formula; system; functional; remark; result
rutile GeO2 (P42/mnm) with W on 2.08% of the Ge sites (7.5×10²⁰ cm⁻³); periodic array of neutral dopants, at the undoped r2SCAN lattice, site symmetry mmm, no spin-orbit coupling; LAK on r2SCAN geometries; "not checked against measurements; another form is close in energy, and other methods may prefer it"; "calculated lowest majority-spin in-gap impurity band centre, E − E_VBM 1.69 eV; calculated minimum energy of the lowest spin-majority impurity band in the band gap, measured from the valence band maximum 1.69 eV; calculated top of the lowest majority-spin impurity-derived gap band above E_v 1.70 eV; fractional occupation of the lowest-energy majority-spin impurity band in the gap 100 %; fraction on W of the lowest majority-spin impurity band in the gap 78 %; tungsten-neighbour weight of the lowest majority-spin impurity band in the gap 7 %"
rutile GeO2 (P42/mnm) with Mo on 2.08% of the Ge sites (7.5×10²⁰ cm⁻³); periodic array of neutral dopants, at the undoped r2SCAN lattice, no spin-orbit coupling; TASK on r2SCAN geometries; not checked against measurements; "calculated lowest majority-spin in-gap impurity band centre, E − E_VBM 1.21 eV; calculated minimum energy of the lowest spin-majority impurity band in the band gap, measured from the valence band maximum 1.21 eV; calculated top of the lowest majority-spin impurity-derived gap band above E_v 1.22 eV; fractional occupation of the lowest-energy majority-spin impurity band in the gap 100 %; fraction on Mo of the lowest majority-spin impurity band in the gap 80 %; molybdenum-neighbour weight of the lowest majority-spin impurity band in the gap 7 %"